Calculated properties

Q: What does HSE06 hybrid DFT give for a neutral native tin interstitial in ordered Sn0.25Ge0.5Si0.25Se2 (space group P-4) (periodic cell with 48 atoms)?
A: The theoretical maximum bandgap in the neighbourhood of the Fermi energy is 1.955 eV and the theoretical energy separation between the highest filled and lowest empty states is 1.955 eV.

Q: What does r2SCAN meta-GGA give for K2CuVS4 (space group Fddd)?
A: The length of lattice vector a is 5.396 Å, the lattice parameter b is 12.94 Å, the c is 22.71 Å, the volumetric mass density is 2.688 g/cm³, the mean nearest-neighbour distance is 2.460 Å and the smallest interatomic separation is 2.165 Å.

Task: estimate the mBEEF result for a BaPtNiAl5(100) slab (space group Imm2) (10.3 Å slab).
Answer: workfunction 3.85 eV

Q: What does DFT (PBEsol) give for NaLa2TlSe2S2 (space group P2/m)?
A: The reciprocal of the direction-averaged inverse hole effective mass is 0.327 m_0, the polycrystalline shear modulus in the Voigt-Reuss-Hill approximation is 21.28 GPa, the E_Hill is 54.25 GPa, the largest normal-mode wavenumber at the simulation cell's Brillouin-zone center is 231.4 cm⁻¹, the E_mix (ref. NaLa2TlSe4 and NaLa2TlS4, both P2/m) is 9.261 meV atom⁻¹ and the Poisson's ratio (Hill) is 0.275.

Task: estimate the optPBE-vdW result for a (001) thin film of CaRuO3 (calcium ruthenium trioxide) (approximately 8 Å thick, with Se on the outermost O sites).
Answer: electronic density of states near the Fermi level (within about 0.2 eV) 0.661 states/eV per atom, electron spin polarization in an energy window around E_F -1.61 % and maximum spin magnetic moment on a single atom 0.419 Bohr magnetons

Q: What does r2SCAN meta-GGA give for cubic perovskite strontium ferrate(IV) (space group Pm-3m)?
A: The electronic density of states near the Fermi level (within about 0.4 eV) is 0.163 states/eV per atom, the electron spin polarization in an energy window around E_F is 11.45 % and the maximum spin magnetic moment on a single atom is 3.294 Bohr magnetons.
As measured, SrFeO3 (Pm-3m) has an ordered moment of 2.7 μB (perovskite, for Fe, 77 K, helical spin structure).

Q: What does B3LYP give for Y4OsBr4 (space group C2/c)?
A: The theoretical maximum bandgap in the neighbourhood of the Fermi energy is 1.784 eV and the theoretical energy separation between the highest filled and lowest empty states is 1.784 eV.

Q: What does optB86b-vdW give for a sheet of Sn3S4Se2 (remark: doubtful)?
A: The ionization potential (IP) is 6.47 eV.

Q: What does DFT-LDA give for lead at the aluminum position (site 2 of 2) in ordered AlP0.5Sb0.5 (space group Pmc21) (sublattice concentration 1/16) (remark: doubtful: it includes the strain energy of another functional's geometry)?
A: The substitution energy is 1.57 eV.

Task: estimate the DFT (PBEsol) result for CaTi2WO8 (space group C2/m).
Answer: reciprocal of the direction-averaged inverse hole effective mass 2.084 m_0, polycrystalline shear modulus in the Voigt-Reuss-Hill approximation 55.62 GPa, E_Hill 136.4 GPa, Poisson's ratio (Hill) 0.226 and aggregate compressional wave velocity V_P 5.506 km s⁻¹

Q: What does r2SCAN meta-GGA give for Si substituting for As (site 3 of 4) in In7AlP4As4 (space group Pm) (12.5% Si)?
A: The length of lattice vector a is 7.300 Å, the lattice parameter b is 4.169 Å, the c is 14.02 Å, the ⟨d_NN⟩ (dopant site, 4-fold coordination) is 2.569 Å and the ΔV_atom/V_atom is -0.222 %.

Task: estimate the DFT-LDA result for the (001) surface of V (space group Pm-3n) (6.5 Å film).
Answer: electronic density of states near the Fermi level (within about 0.2 eV) 1.682 states/eV per atom

Q: What does HISS give for Hf5Fe4Cu (space group P4/mmm)?
A: The electronic density of states near the Fermi level (within about 0.2 eV) is 0.251 states/eV per atom.

Q: What does r2SCAN meta-GGA give for Zn2Si (space group Fm-3m)?
A: The electronic density of states near the Fermi level (within about 0.4 eV) is 0.225 states/eV per atom.

Q: What does HISS give for a Zr3Ga5(110) slab (space group Cmcm) (11.0 Å slab)?
A: The theoretical band-gap energy is 0.00 eV.

Task: estimate the DFT (PBEsol) result for LaY3Si4 (space group Amm2).
Answer: enthalpy of formation -0.84 eV per atom

Q: What does MACE-MPA-0 (machine-learned potential) give for Ru3OsP2O10 (space group C2/m)?
A: The enthalpy of formation is -1.26 eV per atom.

Q: What does N12-SX give for TaTiMoAl8Ni (space group P3m1)?
A: The electronic density of states near the Fermi level (within about 0.4 eV) is 0.254 states/eV per atom.

Task: estimate the HSE06 hybrid DFT result for lithium at the silver position in Ag2CuSbSe4 (space group I-42m) (sublattice concentration 1/8).
Answer: electronic density of states near the Fermi level (within about 0.4 eV) 0.076 states/eV per atom

Q: What does HSE06 hybrid DFT give for a neutral W-on-Rh antisite in W2Rh3Co3 (space group P-6m2) (24-atom cell)?
A: The electronic density of states near the Fermi level (within about 0.4 eV) is 0.374 states/eV per atom, the electron spin polarization in an energy window around E_F is 1.34 %, the cell spin magnetic moment is 14.24 Bohr magnetons and the maximum spin magnetic moment on a single atom is 2.022 Bohr magnetons.

Q: What does r2SCAN meta-GGA give for Li2MgZrSe4 (space group P2/m)?
A: The length of lattice vector a is 6.675 Å, the lattice parameter b is 3.864 Å and the c is 6.741 Å.

Q: What does DFT (PBEsol) give for ordered W0.25Mo0.75C (space group Pmn21)?
A: The enthalpy of formation is -0.23 eV per atom.

Task: estimate the SG4 result for the (311) surface of CaF2 (space group Fm-3m) (9.8 Å film).
Answer: ionization potential (IP) 7.27 eV
In experiments on CaF2 (Fm-3m), the ionisation energy is 11.96 eV (printed as work function, Fermi energy plus half the gap).

Task: estimate the TM result for Pd4S (tetrapalladium sulfide) (space group P-421c).
Answer: average volume per atom 14.5 Å^3/atom

Q: What does HSE06 hybrid DFT give for Sc2Zr6SO (space group Fm-3m) (remark: doubtful: it includes the strain energy of another functional's geometry)?
A: The E_mix (ref. ScZr3O and ScZr3S, both Pm-3m) is -78.77 meV atom⁻¹.

Task: estimate the HSE06 hybrid DFT result for a Ta3W3Mo(11-20) slab (space group R3m) (6.8 Å slab).
Answer: theoretical band-gap energy 0.00 eV

Task: estimate the DFT (PBEsol) result for selenium at the nickel position in Ba3NiO4 (space group R-3c) (sublattice concentration 1/4).
Answer: cell spin magnetic moment 6 Bohr magnetons and maximum spin magnetic moment on a single atom 1.236 Bohr magnetons

Q: What does GAM give for TaW8Mo3 (space group C2/m)?
A: The electronic density of states near the Fermi level (within about 0.4 eV) is 0.425 states/eV per atom.

Task: estimate the HSE06 hybrid DFT result for Ca2Bi2O7 (space group Imma).
Answer: theoretical maximum bandgap in the neighbourhood of the Fermi energy 1.898 eV and theoretical energy separation between the highest filled and lowest empty states 1.898 eV

Q: What does DFT (PBEsol) give for LaCe3In2Ge4 (space group Amm2)?
A: The enthalpy of formation is -0.68 eV per atom.

Q: What does DFT (PBEsol) give for the (110) surface of AgAsO3 (space group C2/m) (8.2 Å film)?
A: The ionization potential (IP) is 5.91 eV.

Task: estimate the HSE03 result for an atomically thin sheet of NbCoTe2 (space group P3m1) (number of layers: 2) (remark: doubtful: the run may have ended in a false, metastable or unconverged electronic or spin state).
Answer: theoretical lowest direct band-gap energy E_dir 0.291 eV